{"formula": "single absorbed water molecule in amorphous Ga₂O₃ (as H2O or 2 OH)", "case": "mean of void-adjacent sites", "xc": "HSE06", "remark": "a learned potential made the glass; not checked against measurements, and a related check on crystals missed", "dissociation energy ΔE_diss (intact molecule → two hydroxyls) [eV]": -0.43}
{"formula": "reaction SiH3CH3* → SiH2CH3* + H* on Si-terminated MnP-type RhSi(011) (axes b < a < c) precovered with 4.4 CH2CHCH2 per nm²", "case": "1.58 nm² of surface per periodic cell", "xc": "r2SCAN+rVV10//rev-vdW-DF2", "remark": "the same calculation in rev-vdW-DF2 missed its lab check on clean surfaces' barriers; the barrier may be too high, as the path starts above the reactants' lowest state; the saddle is mainly another motion than the bond's breaking; it binds differently on the clean surface", "transition-state energy relative to that on the clean surface, both referenced to the gas phase [eV]": 0.81}